- BiTaO4 (P-1): DFT-r2SCAN volumetric mass density 9.22 g/cm^3, energy relative to competing phases 8 meV atom⁻¹, cohesive energy 5.99 eV atom⁻¹; vs measured: BiTaO4 (phase not stated): density = 9.149 g/cm³ (from XRD lattice parameters)